Simulation summary

Calculations on W-site-doped 2H-WS2 (P63/mmc) with an atomic ratio Os/(W + Os) of 4.17% (7.7×10²⁰ cm⁻³) (layered bulk, q = 0 dopants in a periodic supercell, cell fixed at the host r2SCAN+rVV10 lattice, dopant site mm2, spin-orbit coupling not included) with LAK on r2SCAN+rVV10 geometries (remark: not checked against measurements; the valence band edge is ill-defined) yield a center of the conduction-band Os d level relative to the valence band edge of 1.39 eV, a lower edge of the Os d level in the conduction band relative to the VBM of 1.11 eV, a top of the Os d states in the conduction band, measured from the valence band maximum of 1.57 eV, an occupied fraction of the conduction-band osmium d level of 0.0 % and a projection of the conduction-band Os d level onto the Os atom of 35 %.